Computed values

formula	space group	theory	remark	result
YRu2Si2	I4/mmm	PBEsol + Boltzmann transport	the same calculation in r2SCAN missed its lab check	electron-phonon resistivity at 295 K along [100] 18.5 μΩ-cm; c-axis phonon-limited resistivity at 295 K 10.5 μΩ-cm; ρph,avg at 295 K (average over directions) 14.7 μΩ-cm
Ta3B2	P4/mbm	PBEsol + Boltzmann transport	the same calculation in r2SCAN missed its lab check	electron-phonon resistivity at 295 K along [100] 10.4 μΩ-cm; c-axis phonon-limited resistivity at 295 K 6.12 μΩ-cm; ρph,avg at 295 K (average over directions) 8.41 μΩ-cm
MgAu2Ga	P63/mmc	r2SCAN + Boltzmann transport	this method missed its lab check	electron-phonon resistivity at 295 K along [100] 6.63 μΩ-cm; c-axis phonon-limited resistivity at 295 K 19.2 μΩ-cm; ρph,avg at 295 K (average over directions) 8.48 μΩ-cm
B2 LuMg	Pm-3m	PBEsol + Boltzmann transport with electron-phonon scattering	the same calculation in r2SCAN missed its lab check	intrinsic (phonon-limited) resistivity ρ at 295 K 25.4 μΩ-cm; electron mean free path λ at 295 K, from the ρλ product and the phonon-limited resistivity 4.06 nm